DFT results

RPBE predicts that Si (silicon) (#227) (sheared along [11-2] on the (111) plane with hydrostatic pressure held at 4 GPa, remaining stresses relaxed, stress and strain referenced to the hydrostatically compressed crystal) (remark: not checked against measurements) has an ideal shear strength (first peak of the true stress) of 7.15 GPa and an engineering shear strain at the peak stress of 28 %. RPBE gives an ordered alloy with As on 1 of 8 N sites in AlN (P63mc) (wurtzite structure, neutral Al8N7As cell of symmetry P3m1, in shear on (10-10) along [-12-10], other stresses relaxed) (remark: not checked against measurements; earlier instabilities weren't tested) an ideal shear strength (first peak of the true stress) of 11.6 GPa, an engineering shear strain at the peak stress of 24.5 % and a change in the ideal shear strength from the pure host's of -35.7 %. RPBE gives Ag (elemental silver) (#225) (under (110)[1-10] shear, all other stress components relaxed) (remark: the same calculation in r2SCAN missed its lab check; so low a stress is rough, and there may be a later peak) an ideal shear strength (first peak of the true stress) of 1.13 GPa. RPBE predicts that W (tungsten) (#229) (under (110)[001] shear, all other stress components relaxed) (remark: the same calculation in r2SCAN missed its lab check) has an ideal shear strength (first peak of the true stress) of 27.2 GPa. RPBE predicts that C (carbon) (#227) (under (110)[001] shear, all other stress components relaxed) (remark: the same calculation in r2SCAN missed its lab check) has an ideal shear strength (first peak of the true stress) of 81.7 GPa. r2SCAN gives TiN (titanium mononitride) (#225) (sheared along [1-10] on the (110) plane with hydrostatic pressure held at 8 GPa, remaining stresses relaxed, stress and strain referenced to the hydrostatically compressed crystal) (remark: not checked against measurements; in r2SCAN an instability sets in before the peak) an ideal shear strength (first peak of the true stress) of 36.1 GPa and an engineering shear strain at the peak stress of 21 %. HSE06 on r²SCAN geometries predicts that Ge (Fd-3m) (in shear on (110) along [1-10], other stresses relaxed) (remark: the same calculation in r2SCAN missed its lab check) has an ideal shear strength (estimated at r2SCAN's peak strain) of 7.19 GPa. r2SCAN predicts that GaAs (gallium(III) arsenide) (#216) (under (110)[001] shear, all other stress components relaxed) (remark: this method missed its lab check) has an ideal shear strength (first peak of the true stress) of 14.3 GPa and a ratio of the ideal strength to the shear modulus of 0.240. PBEsol gives SiC (silicon carbide) (#186) (4H, relaxed (pure) shear in the (10-10)[0001] system) (remark: the same calculation in r2SCAN missed its lab check) an ideal shear strength (first peak of the true stress) of 32.4 GPa. RPBE gives Cu (copper) (#225) (under (111)[11-2] shear, all other stress components relaxed) (remark: the same calculation in r2SCAN missed its lab check) an ideal shear strength (first peak of the true stress) of 1.98 GPa. r2SCAN predicts that Au (gold) (#225) (under (110)[1-10] shear, all other stress components relaxed) (remark: this method missed its lab check; so low a stress is rough, and there may be a later peak) has an ideal shear strength (first peak of the true stress) of 0.77 GPa and a ratio of the ideal strength to the shear modulus of 0.077. RPBE predicts that RuAl (ruthenium aluminide) (#221) (under (001)[100] shear, all other stress components relaxed) (remark: the same calculation in r2SCAN missed its lab check; in r2SCAN an instability sets in before the peak) has an ideal shear strength (first peak of the true stress) of 20.7 GPa. HSE06 on r²SCAN geometries gives InP (indium(III) phosphide) (#216) (under (110)[1-10] shear, all other stress components relaxed) (remark: the same calculation in r2SCAN missed its lab check; another distortion may set in much earlier) an ideal shear strength (estimated at r2SCAN's peak strain) of 6.48 GPa. RPBE gives Ta (Im-3m) (in shear on (112) along [-1-11], other stresses relaxed) (remark: the same calculation in r2SCAN missed its lab check; in r2SCAN an instability sets in before the peak) an ideal shear strength (first peak of the true stress) of 5.98 GPa. RPBE gives Ir (iridium) (#225) (under (001)[100] shear, all other stress components relaxed) (remark: the same calculation in r2SCAN missed its lab check; in r2SCAN an instability sets in before the peak) an ideal shear strength (first peak of the true stress) of 24.0 GPa. r2SCAN predicts that GaN (gallium(III) nitride) (#186) (wurtzite, (11-22)[11-2-3] shear, all other stress components relaxed) (remark: this method missed its lab check) has an ideal shear strength (first peak of the true stress) of 22.3 GPa and a ratio of the ideal strength to the shear modulus of 0.175. r2SCAN gives Mo (Im-3m) (in shear on (110) along [001], other stresses relaxed) (remark: this method missed its lab check) an ideal shear strength (first peak of the true stress) of 22.5 GPa and a ratio of the ideal strength to the shear modulus of 0.224. RPBE gives LiNbO3 (LN) (#161) (LiNbO3 prototype, fully relaxed shear in the (01-12)[0-111] slip system) (remark: the same calculation in r2SCAN missed its lab check) an ideal shear strength (first peak of the true stress) of 5.34 GPa. r2SCAN gives ZrB2 (zirconium diboride) (#191) (AlB2 prototype, fully relaxed shear in the (10-10)[0001] slip system) (remark: this method missed its lab check; the crystal gives way abruptly) an ideal shear strength (first peak of the true stress) of 48.1 GPa. HSE06 on r²SCAN geometries gives MgO (magnesia) (#225) (under (111)[-1-12] shear, all other stress components relaxed) (remark: the same calculation in r2SCAN missed its lab check; in r2SCAN an instability sets in before the peak) an ideal shear strength (estimated at r2SCAN's peak strain) of 16.5 GPa. PBEsol gives Al3Sc (Pm-3m) (L12 structure, in shear on (111) along [1-10], other stresses relaxed) (remark: the same calculation in r2SCAN missed its lab check) an ideal shear strength (first peak of the true stress) of 7.74 GPa. PBEsol gives MoSi2 (molybdenum disilicide) (#139) (C11b-type, sheared along [100] on the (001) plane, remaining stresses relaxed to zero) (remark: the same calculation in r2SCAN missed its lab check) an ideal shear strength (first peak of the true stress) of 36.4 GPa. RPBE predicts that Ru (P63/mmc) (in shear on (10-10) along [-12-10], other stresses relaxed) (remark: the same calculation in r2SCAN missed its lab check; in r2SCAN an instability sets in before the peak) has an ideal shear strength (first peak of the true stress) of 21.2 GPa. PBEsol gives SiO2 (silicon dioxide) (#152) (α-quartz phase, sheared on the (11-20) plane in the [0001] direction, remaining stresses relaxed to zero) (remark: the same calculation in r2SCAN missed its lab check; the functionals may not fail in the same way; the indices depend on the axes' setting, which may be turned 180° about c from the usual one; the crystal gives way abruptly) an ideal shear strength (first peak of the true stress) of 3.64 GPa. r2SCAN gives ZrN (zirconium mononitride) (#225) (under (001)[110] shear, all other stress components relaxed) (remark: this method missed its lab check) an ideal shear strength (first peak of the true stress) of 29.6 GPa and a ratio of the ideal strength to the shear modulus of 0.234. r2SCAN predicts that Rh (rhodium metal) (#225) (under (111)[-1-12] shear, all other stress components relaxed) (remark: this method missed its lab check) has an ideal shear strength (first peak of the true stress) of 20.8 GPa and a ratio of the ideal strength to the shear modulus of 0.144. r2SCAN gives NiSi (nickel monosilicide) (#62) (MnP-type phase, lattice parameters b < a < c, shear deformation in the (100)[010] system with relaxation of the other stresses) (remark: this method missed its lab check; not well converged with the k-mesh, so an early peak may not be real) an ideal shear strength (first peak of the true stress) of 13.6 GPa and a ratio of the ideal strength to the shear modulus of 0.097.